First-principles data

Calculations on the reaction SiH4(g) → SiH3* + H* (dissociative adsorption; SiH3 goes to the Ga adatom and H to the Ga rest atom) at an adatom and the nearest rest atom (bare Ga and bare Ga) on clean GaN(0001) surface with gallium adatoms in a (2×2) arrangement (1.05 nm² supercell) with HSE06-D3(BJ)//r2SCAN+rVV10 (remark: not checked against measurements) yield an adsorption energy before reaction (negative if bound) of -0.66 eV and an energy change from the separated reactants to the product, at the best site located of -1.70 eV.
With r2SCAN+rVV10, we obtain for Mo_6 cluster on monolayer MoSe<sub>2</sub> (remark: this method missed its lab check; reactions weren't searched for, so a lower one may exist) an energy difference E(surface bonds broken) − E(lowest intact form) of -2.60 eV.
With harmonic transition-state theory on RPBE//rev-vdW-DF2, we obtain for the reaction cyclo[CH(O)CH2CH2CHCHCH2CH2CH]* + O* → cyclo[CCH2CH2CH(O)CHCH2CH2CH]* + OH* on Rh(211) a base-10 logarithm of the per-site forward rate constant in s⁻¹ at 200 °C and unit coverages of -0.6, a base-10 logarithm of the per-site forward rate constant in s⁻¹ at 300 °C and unit coverages of 1.7, a base-10 logarithm of the per-site forward rate constant in s⁻¹ at 400 °C and unit coverages of 3.4 and a 300 °C reverse rate constant per site at unit coverages, log10(k/s⁻¹) of -1.2.
With ωB97M-V//ωB97X-D3(BJ), we obtain for the gas-phase dissociative ionization e⁻ + La(SiH3)Cl2 → LaCl2 + SiH3⁺ + 2 e⁻ (remark: not checked against measurements) a reaction threshold energy from thermochemistry at 0 K of 10.42 eV.
Calculations on interstitial N inside the layer in free-standing monolayer WSi2N4 with r2SCAN+rVV10 with spin–orbit coupling (remark: the same atoms are lower as another defect; an unsure charge correction; such values missed their lab check) yield a (2-/-) thermodynamic transition level above the valence band edge of 2.70 eV, a (2-/-) thermodynamic transition level below the conduction band edge of -0.48 eV and a vacuum-referenced (-1/-2) charge transition level of -2.51 eV.
With transition-state theory on HSE06-D3(BJ)//r2SCAN+rVV10, we obtain for MoO2Cl2 adsorbed on a full inhibitor layer of (dimethylamino)trimethylsilane (bound by SiMe3(NMe2) + H* → SiC3H9* + C2H7N; 3.9 per nm²) on amorphous Ta<sub>2</sub>O<sub>5</sub> with 4.7 OH/nm² (1.27 nm² supercell, gas pressure 10 Pa) (remark: not checked against measurements; one patch of a glass that a learned potential made; the slab has a lower form; with estimated vibrations) a log10 θ<sub>mol</sub>,eq (fractional, non-reactive) at 400 °C of -9.3.
With r2SCAN+rVV10, we obtain for an AbbA BccB-stacked parallel InSe bilayer (ε<sub>biaxial</sub> = +4%, registry given bottom first, anions in caps) (remark: not checked against measurements) a highest valence-band energy minus the top-side vacuum energy, at 0.15 of the way from the Γ point to the K point of -5.744 eV, a VBM weight on layer 1 from the bottom of 53 %, a VBM weight on layer 2 from the bottom of 47 %, an E<sub>C</sub>(Γ) − E<sub>vac</sub>,top of -4.909 eV, a layer-resolved CBM weight (layer 1, numbered bottom to top) of 46 % and a layer-resolved CBM weight (layer 2, numbered bottom to top) of 54 %.
With HSE06 (partly with r2SCAN force constants) + T-matrix and Boltzmann transport, we obtain for a Ta-on-Al substitution in 2H-aluminum nitride (neutral charge state, spin moment 2 μ<sub>B</sub>, defect density 1×10²⁰ cm⁻³) (remark: the same calculation in r2SCAN missed its lab check; leaves out scattering by the defect's spin or reorientation) an avg. phonon-defect scattering rate (ΔIFC only, f = 2 THz) of 0.47 ns⁻¹, an avg. phonon-defect scattering rate (ΔIFC only, f = 3 THz) of 2.6 ns⁻¹, an avg. phonon-defect scattering rate (ΔIFC only, f = 4 THz) of 9.8 ns⁻¹, an avg. phonon-defect scattering rate (ΔIFC only, f = 6 THz) of 110 ns⁻¹, an avg. phonon-defect scattering rate (ΔIFC only, f = 8 THz) of 89 ns⁻¹ and an avg. phonon-defect scattering rate (ΔIFC only, f = 12 THz) of 55 ns⁻¹.
Calculations on the gas-phase reaction Al(CH3)3 + Si(NH2)4 → Al(CH3)2(NH2) + Si(CH3)(NH2)3 (second reactant: a molecular model of an amino group; surface modeled: silicon nitride) with transition-state theory with Eckart tunneling on PW6B95-D3(BJ)//ωB97X-D3(BJ) (remark: not checked against measurements) yield a log10 k at 100 °C (high-pressure limit, k in cm³ molecule⁻¹ s⁻¹) of -19.9, a log10 k at 200 °C (high-pressure limit, k in cm³ molecule⁻¹ s⁻¹) of -19.0, a log10 k at 300 °C (high-pressure limit, k in cm³ molecule⁻¹ s⁻¹) of -18.4 and a log10 k at 400 °C (high-pressure limit, k in cm³ molecule⁻¹ s⁻¹) of -17.9.
With rev-vdW-DF2//r2SCAN+rVV10, we obtain for butanal adsorbed on Si(100)-(2×1), with one H on each dimer atom (coverage 0.85 × 10¹⁴ cm⁻², molecular state) (remark: not checked against measurements; at best metastable, as a reacted form is lower in r2SCAN+rVV10) a binding energy to the surface (negative if bound) of -0.34 eV.
Calculations on an O atom (bonded to 1 In, 1 Ga and 2 Zn; to 1 In, 1 Ga and 1 Zn without the defect; 2.83 Å from the defect) at an O vacancy holding one H (charge -1; as H on metal; the missing O was bonded to 3 In and 1 Ga; nearest metals Ga at 2.3 Å, In at 2.3 Å, In at 2.4 Å, In at 2.5 Å and Zn at 3.1 Å) in amorphous In-Ga-Zn oxide (In:Ga:Zn = 1:2:1) with r²SCAN (remark: not checked against measurements; a learned potential made the glass; it may ionize in a larger cell; metals trap two of the electrons, and in HSE06 such forms are almost never as stable as charge +1; includes a lasting rearrangement of the glass; without the cell's charged background, about 0.2 eV higher per unit of positive charge; with the core hole its sign may differ) yield an O 1s binding energy shift in the initial-state approximation, relative to the O mean in the pristine film of -0.04 eV and a defect-induced initial-state shift in the O 1s binding energy of the same atom of 0.35 eV.
Calculations on Sn<sub>4</sub>IrLi (#140) (r2SCAN lattice parameters and atomic positions) with r2SCAN with spin–orbit coupling + Boltzmann transport with a constant mean free path (remark: the same calculation in r2SCAN missed its lab check; the mean Hall coefficient's sign depends on the scattering that is assumed; so anisotropic that a polycrystal's value can lie far from the mean) yield an initial slope dρ_H/dB of the ordinary Hall resistivity for B ∥ a at 295 K (negative if electron-like) of -9.85 ×10⁻¹⁰ m³/C, a low-field ordinary R<sub>H</sub> (295 K, H ∥ c) of -7.74 ×10⁻¹⁰ m³/C and an ordinary Hall coefficient R<sub>0</sub> in the weak-field limit at 295 K, averaged over directions (negative for electron-like carriers) of -9.14 ×10⁻¹⁰ m³/C.
With LAK ΔSCF on r2SCAN geometries, we obtain for an O atom (neighbours Ga at 1.89 Å (which has 4 O), Ga at 1.91 Å (4 O), Zn at 2.08 Å (4 O), Zn at 2.14 Å (4 O); 2.8 Å from the defect) at an O vacancy (charge 0; the missing O was bonded to 2 Ga and 1 Zn; nearest metals Ga at 1.3 Å, Zn at 1.9 Å, Ga at 2.5 Å, Ga at 3.1 Å and Zn at 3.4 Å) in a-InGaZnO<sub>4</sub> (remark: not checked against measurements; a learned potential made the glass) an O 1s core-level shift (CLS) from the mean O binding energy in the pristine film of 1.06 eV.
With scalar-relativistic LDA, we obtain for an isolated pair of neutral He and Kr atoms (lowest electronic state found, classical scattering by the repulsive part of the potential, by centre-of-mass energy) (remark: the same calculation in r2SCAN missed its lab check on noble gases' repulsion below 80 eV) a σ<sub>m</sub> at 100 eV of 1.62 Å², a σ<sub>m</sub> at 300 eV of 0.759 Å², a σ<sub>m</sub> at 1000 eV of 0.276 Å² and a σ<sub>m</sub> at 3000 eV of 0.0968 Å².
Calculations on the gas-phase reaction WCl<sub>6</sub> + HCOOH → W(HCOO)Cl<sub>5</sub> + HCl with PBE0-D3(BJ)//ωB97X-D3(BJ) (remark: the same calculation in ωB97M-V missed its lab check on transition metals' reaction enthalpies) yield an enthalpy change from reactants to products at 298 K of 15.5 kJ/mol.
Calculations on an N atom (bonded to H and 2 C) of intact adsorbed pyrrole on dehydrated amorphous SiO<sub>2</sub> with strained, exposed Si sites and 1.4 free OH/nm² (adsorption density 0.69 nm⁻²) with r2SCAN on r2SCAN+rVV10 geometries (remark: one small patch, and a learned potential made the glass; the surface is metastable, as it has a lower form) yield a ground-state q<sub>Bader</sub>(N) of -1.30 e, a Bader charge on N in the core-hole state, including the charge of the hole of -1.22 e and a Bader electron gain ΔN of the adsorbate in response to core ionization (overestimates the transferred charge) of 0.14.